Simulation summary

tellurobismuthite (bismuth telluride), phosphorus replacing bismuth; r²SCAN+rVV10 with HSE06 band edges (remark: this method missed its lab check); sole stable charge state 0.00 e
layered-perovskite (Ruddlesden–Popper) Sr₅Ti₄O₁₃ with 2 Ti→Al substitutions and 1 O vacancy per 2 formula units, lowest arrangement found, stress-free, space group C2; r²SCAN+rVV10 (remark: not checked against measurements); calculated bandgap energy 1.8 eV
(101) surface of α-cristobalite SiO₂ with 4.9 Q³ silanols/nm², band of the bend of OH bonded to Si (the higher in wavenumber of 2 such; one mode per cell) at the reacting site after the step B-O-H* + HfCl4 → B-O-HfCl3* + HCl (earlier: BCl3 binds at O-H and loses Cl as HCl, then H2O replaces the grafted group's Cl with OH, releasing HCl (twice)), 1.6 nm² cell; DFT (PBEsol) (remark: not checked against measurements; the product may have lower forms); surface-normal component of the infrared intensity per cell 15 km/mol
beta-gallium(III) oxide, pair made of calcium replacing gallium and aluminum replacing gallium, charge 0, spin 1/2, on the Ga site with 6 O at a mean 2.00 Å and the Ga site with 6 O at a mean 2.00 Å, about C1 symmetry, nucleus: O with 2 Ga at 1.87 to 1.88 Å and 1 Al at 1.90 Å, 2.6 Å from the atom with the most spin; r²SCAN on HSE06 geometries; nuclear quadrupole coupling constant of ¹⁷O 5.11 MHz; Voronoi atomic spin population ρ 0.101 electrons